First-principles data

At the ωB97M-V/SMD//B3LYP-D4 with no outer waters level, the cathodic half-reaction [TeOF5(OH)]²⁻ + 2 H⁺ + 2 e⁻ → [TeF5(OH)]²⁻ + H2O in aqueous medium (remark: this method missed its lab check; the method's mean absolute error on like measurements is 0.49 V) shows a standard half-cell reduction potential versus SHE of 1.26 V. According to LC-ωPBE-D3(BJ)/SMD//B3LYP-D4 with no outer waters, the coupled transfer of 2 e⁻ and 2 H⁺ to the [GeF(OH)4]⁻ anion in water to form [GeF(OH)2]⁻ plus 2 H2O (remark: the same calculation in ωB97M-V/SMD missed its lab check; the method's mean absolute error on like measurements is 0.44 V) has a standard half-cell reduction potential versus SHE of -0.21 V.